According to LAK on r2SCAN geometries, an O atom (bonded to 1 In, 1 Ga and 1 Zn; 2.71 Å from the defect) at an O vacancy holding one H (charge +1; as H on metal; the missing O was bonded to 2 In, 1 Ga and 1 Zn; nearest metals Ga at 1.8 Å, Zn at 2.0 Å, In at 2.5 Å, In at 3.1 Å and In at 3.7 Å) in low-density amorphous InGaZnO4 (5.24 g/cm³) (remark: such values missed their lab check; a learned potential made the glass) has a ¹⁷O NMR quadrupolar coupling parameter C_Q of 4.80 MHz.